As measured, Pt (Fm-3m) has a bulk modulus of 276.4 GPa (300 K).
Task: estimate the rev-vdW-DF2 result for Pt.
Answer: bulk modulus B 262 GPa

Q: What does HSE03 give for monoclinic TiCl4 (space group P2/c) (constrained to the ZrCl4 lattice)?
A: The computed band gap is 3.42 eV.

Task: estimate the DFT (PBEsol) result for Sn3GeO8 (space group C2/m) (-0.8% uniaxial strain along [010]).
Answer: cell volume per atom 11.5 Å³/atom

Task: estimate the PBE+D3(BJ) result for orthorhombic PbGeO3 (space group Cmcm).
Answer: electron band mass 0.58 mₑ

Task: estimate the DFT (PBE) result for orthorhombic Ti2SiGe (space group Pmmm) ((001) biaxial strain, ε = -1.5%) (remark: doubtful).
Answer: strain-induced change in total energy 4.909 meV atom⁻¹

Task: estimate the MACE-MPA-0 (machine-learned potential) result for monoclinic Zr2CN (space group C2/m) ([010] axis strained uniaxially by -2.4%).
Answer: strain-induced change in total energy 9.101 meV atom⁻¹ and uniaxial stress σ (positive in tension) -9.507 GPa

Q: What does PBE+U give for CsKCrO3 (space group Cmce)?
A: The cell volume per atom is 21.8 Å³/atom.

Q: What does r2SCAN meta-GGA give for half-Heusler YNiBi (space group F-43m)?
A: The cell volume per atom is 22.4 Å³/atom.